crystal, symmetry, functional, avg. distance from Sb to its 9 NNs [Å]
Y2Zr2PbSb, Imma, r²SCAN, 3.133
La₂Y₂BiSb, Imma, r²SCAN, 3.348